- MnFe2Si (Fm-3m): DFT-PBEsol (remark: doubtful: the average over energy may be far from the value at the Fermi level itself, and can even change the other way) D(E) averaged from about 0.4 eV below to about 0.4 eV above E$_{F}$ 0.821 states/eV per atom
- tetragonal BaLaGaO$_{4}$ (I4mm, #107), (100) facet, 6.0 Å thick: DFT-PBE avg. NN distance r$_{NN}$ 2.101 Å, film thickness (nucleus to nucleus) 4.320 Å, shortest nearest-neighbor distance 1.902 Å
- matlockite-type SrFBr (P4/nmm), (100) surface, 10.4 Å film: DFT-PBE E$_{vac}$ − E$_{CBM}$ 1.77 eV
- lonsdaleite (C) (P63/mmc), (0001) surface, 10.4 Å film, hydrogen-capped: DFT-PBEsol E$_{vac}$ − E$_{CBM}$ 0.77 eV
- monoclinic In$_{6}$Se$_{3}$Te$_{2}$S (Cm, #8): PET-OMat-S (machine-learned potential) (remark: doubtful: it includes the strain energy of another functional's geometry) ΔE$_{f}$ -0.45 eV per atom
- stishovite (silicon dioxide), nitrogen on the oxygen site, 1 in every 16 substituted: DFT-PBEsol net spin magnetic moment per cell 0.999 μB, maximum local spin moment 0.526 μB
- tetragonal ScCu$_{3}$ (I4/mmm, #139), (100) facet, 3.9 Å thick: PET-OMat-S (machine-learned potential) E$_{surf}$ 1.31 J/m^2
- orthorhombic Fe$_{2}$CoNi (Cmcm, #63), (001) facet, 4.0 Å thick: DFT-r2SCAN D(E) averaged from about 0.2 eV below to about 0.2 eV above E$_{F}$ 0.465 states/eV per atom, degree of spin polarisation around E$_{F}$ -26.78 %, maximum local spin moment 3.090 μB